First-principles data

formula	symmetry	case	method	remark	result
TiWN	No. 157	+2.4% isotropic strain within the (0001) plane	LDA	-	average DOS within approximately ±0.2 eV of the Fermi level 0.455 states/eV per atom; strain-induced change in total energy 20.66 meV/atom; average in-plane stress (tensile positive) 12.16 GPa
ordered Ta₀.₅Nb₀.₅Cr₂	No. 216	+2% isotropic strain within the (001) plane	LDA	-	average DOS within approximately ±0.2 eV of the Fermi level 1.029 states/eV per atom
Mn₆InSb	No. 187	spin-restricted	LDA	-	average DOS within approximately ±0.2 eV of the Fermi level 2.486 states/eV per atom
In5Sb4As	R3m	-	PBEsol	doubtful	average DOS within approximately ±0.2 eV of the Fermi level 0.034 states/eV per atom
Fe2GeO	Cmmm	-	PBE+U	doubtful: it relaxed to a cell whose proportions differ from the given one's by over 8%	average DOS within approximately ±0.2 eV of the Fermi level 0.397 states/eV per atom; mean carrier speed at the Fermi energy 5.014 10⁵ m/s; near-EF spin polarization -13.70 %; largest atomic spin magnetic moment 3.496 μB
tantalum	No. 229	+1.5% isotropic strain within the (110) plane	PBEsol+SOC	-	average DOS within approximately ±0.2 eV of the Fermi level 1.452 states/eV per atom; mean carrier speed at the Fermi energy 5.556 10⁵ m/s
K₂ZrMoO₆	No. 123	-	r2SCAN	-	average DOS within approximately ±0.2 eV of the Fermi level 0.104 states/eV per atom
LiPtF₆	No. 148	-	rSCAN	-	average DOS within approximately ±0.2 eV of the Fermi level 0.937 states/eV per atom
Ta2Nb3C5	P-6m2	-	optB86b-vdW	-	average DOS within approximately ±0.2 eV of the Fermi level 0.800 states/eV per atom
TaMoN2	P-6m2	-	TPSS	-	average DOS within approximately ±0.2 eV of the Fermi level 0.472 states/eV per atom; mean carrier speed at the Fermi energy 4.616 10⁵ m/s
Ir2Pd	I4/mmm	+1.6% biaxial strain in the (001) plane, other dimensions held	PBEsol	-	average DOS within approximately ±0.2 eV of the Fermi level 1.299 states/eV per atom; mean carrier speed at the Fermi energy 4.022 10⁵ m/s; strain-induced change in total energy 15.16 meV/atom; average in-plane stress (tensile positive) 10.22 GPa
ordered Ga₀.₅Al₀.₅	No. 166	-3% equibiaxial strain in (0001), other strain components zero	PBEsol	-	average DOS within approximately ±0.2 eV of the Fermi level 0.376 states/eV per atom; mean carrier speed at the Fermi energy 14.36 10⁵ m/s